Simulation summary

Formula, Space group, System, Functional, Remark, Result, measured
indium(II) sulfide (InS), P31m, carriers: holes, "HSE06 with spin-orbit coupling where it matters, averaged at 300 K, over all directions", -, ⟨mh*⟩ (HSE06) 1.07 m0, -
CsRbZn2MnTe4(321) surface, Ima2, -, r2SCAN+rVV10, -, surface formation energy 0.3 J/m2, -
Si3As4O12(11-20) surface, R3c, -, r2SCAN+rVV10, perhaps lowered by a distortion, surface formation energy 0.6 J/m2, -
RbBa2AlTe4, Pnma, -, r2SCAN+rVV10, -, formation energy per atom -1.5 eV atom⁻¹, -
ScMo2C3, P63/mmc, -, DFT-r2SCAN, -, formation energy per atom -0.4 eV atom⁻¹, -
SrPbZnWO6, I-4, -, DFT-PBEsol, -, magnetization M 0.0 μB/atom, -
GaGeSe, P-3m1, "gap: HSE06, wavelength: 589, thickness: 500", "r2SCAN with spin-orbit coupling, by independent particles and with the shift to HSE06's gap, where absorption reaches 1 per μm", 0.33 eV above the gap, E(α = 1 μm⁻¹) with SOC 1.31 eV, -
SnBrF, Pna21, -, DD-r2SCANH with spin-orbit coupling, -, computed band-gap energy 4.8 eV, -
Zr2N(310) surface, P42/mnm, -, DFT-r2SCAN, -, surface formation energy 2.2 J/m2, -
InSbSe, P3m1, -, r2SCAN+rVV10, -, magnetization M 0.0 μB/atom, -
IrZnIn2, P42/mnm, -, DFT-r2SCAN, -, calculated density 9.65 g/cm^3; ΔE vs. competing phases -34 meV atom⁻¹; energy of cohesion 3.68 eV atom⁻¹, -
Mn2AsTe, P-6m2, -, DFT-r2SCAN, -, formation energy per atom -0.4 eV atom⁻¹, -
LaFeF6, R-3, -, "a learned potential, harmonic, on a structure that the potential relaxed and DFT didn't", -, "lowest Γ-point optical phonon frequency from a machine-learned potential (negative if imaginary) 110 cm⁻¹; ML-potential frequency of the top Gamma-point phonon excluding the LO shift 581 cm⁻¹; lowest phonon frequency at cell-doubling wavevectors from a machine-learning potential (negative if imaginary) 73 cm⁻¹; largest imaginary phonon frequency from a machine-learning potential (given as negative, 0 if none) 0 cm⁻¹; maximum phonon frequency (machine-learning potential) 610 cm⁻¹; average vibrational frequency calculated with a machine-learned force field 280 cm⁻¹", -
Ta3VB8, P6/mmm, -, DFT-r2SCAN, -, shear modulus μ 217 GPa; Young's modulus E 521 GPa, -
LiMgCoNiGe2, P4mm, -, DFT-r2SCAN, -, B0 79 GPa, -
germanium(II) telluride (GeTe), Cmc21, -, r2SCAN+D4, -, dominant Raman peak position (shifts > 50 cm⁻¹) 133 cm⁻¹; Raman scattering efficiency of the strongest peak above 50 cm⁻¹ 184941 10⁻⁹ per cm and steradian; Raman efficiency summed over all non-longitudinal modes above 50 cm⁻¹ 372574 10⁻⁹ per cm and steradian; area of the dominant Raman line normalised to that of the whole spectrum 50 %; maximum zone-center phonon frequency without the nonanalytic correction 184 cm⁻¹, "GeTe (rhombohedral, R3m): highest zone-centre phonon = 122 cm⁻¹ (A1 mode, Raman)"